Crystal & System & Functional & Remark & Excess stress per surface in the direction of the 5.01 Å cell edge (positive values tensile) [N/m] & Excess stress per surface transverse to the 5.01 Å cell edge (positive values tensile) [N/m] & Absolute off-diagonal in-plane component of the excess stress tensor per face, with one axis along the 5.01 Å cell edge [N/m] \\
\hline
Pca2_1 HfO2 (101) slab in vacuum (8 cation layers) & polar along c, each face carrying 4 H2O per 36 Å² surface cell & r2SCAN+rVV10 & not checked against measurements; includes the effect of the field from its faces' net charge; it may have no barrier to the lower form; only metastable & -1.48 & -0.97 & 0.73 \\